Computed values

| Compound | Symmetry | Case | Functional | Remark | Result |
|---|---|---|---|---|---|
| Ni6SiV | P4/mmm | platinum dopant on a nickel site (next to 8 Ni and 4 Si), Pt doping level: 16.7% | WC | doubtful: the average over energy may be far from the value at the Fermi level itself, and can even change the other way | density of states within about 0.4 eV of the Fermi level 0.886 states/eV per atom |
| CsRbTe | P4/nmm | - | hybrid DFT (HSE06) | - | calculated band gap 2.60 eV |
| CuIn2Sb2 | P21/c | (001)-oriented surface, 11.2 Å thin film | DFT (r2SCAN) | - | surface energy 0.37 J/m2 |
| CuSScSe2Sr | Cmcm | (110)-oriented surface, 3.7 Å thin film | hybrid DFT (HSE06) | - | ionization energy 5.34 eV |
| YPdZnGe2 | I-4m2 | Li substituting for Pd, 1 in 5 | DFT (r2SCAN) | - | substitution energy 0.56 eV |
| Ge3Si2Sn | Cc | lead dopant on a tin site, substituted fraction x = 1/6 | evGW0@PBEsol | - | calculated widest gap near the Fermi level 0.622 eV; calculated gap between filled and empty levels 0.622 eV |
| MgNi4P2 | R-3m | (11-20)-oriented surface, 9.4 Å thin film | HSE12 | doubtful: it includes the strain energy of another functional's geometry | surface energy 1.48 J/m2 |
| Ba3CdPb2Sr2Te8 | C2/m | - | DFT (r2SCAN) | - | density 5.768 g/cm³; mean distance to the nearest neighbour 3.312 Å; lattice constant a 16.56 Å; lattice constant b 9.529 Å; lattice constant c 9.521 Å; β of the conventional cell 125.1 ° |